First-principles data

Formula; Symmetry; Method; ⟨d_NN⟩ (Cu site, 2-fold coordination) [angstrom]
Cu2Nb2SeS5; Cm, No. 8; DFT (r2SCAN); 2.279